DFT results

With r2SCAN+rVV10, we obtain for a free-standing (100) film of 8 cation layers cut from rock salt (Fm-3m) ZnO (2×2 cell, with 4 H2O taken up on each face per 36 Å² cell) (remark: not checked against measurements) an avg. bond length (cation layer no. 1 from the surface, top/bottom avg.) of 2.098 Å, an avg. bond length (cation layer no. 2 from the surface, top/bottom avg.) of 2.112 Å, an avg. bond length (cation layer no. 3 from the surface, top/bottom avg.) of 2.133 Å and an avg. bond length (cation layer no. 4 from the surface, top/bottom avg.) of 2.128 Å.
With r2SCAN+rVV10, we obtain for an antipolar Pbca HfO2 (100) slab in vacuum (6 cation layers) (Miller indices referred to a 10.0 × 5.2 × 5.0 Å cell, under -3% biaxial strain, clean surfaces) (remark: not checked against measurements; it may have no barrier to the lower form; only metastable) an average bond distance in metal layer 1 counting from the face with the higher vacuum energy of 2.035 Å, an average bond distance in metal layer 2 counting from the face with the higher vacuum energy of 2.078 Å, an average bond distance in metal layer 3 counting from the face with the higher vacuum energy of 2.121 Å, an average bond distance in metal layer 4 counting from the face with the higher vacuum energy of 2.111 Å, an average bond distance in metal layer 5 counting from the face with the higher vacuum energy of 2.083 Å and an average bond distance in metal layer 6 counting from the face with the higher vacuum energy of 2.050 Å.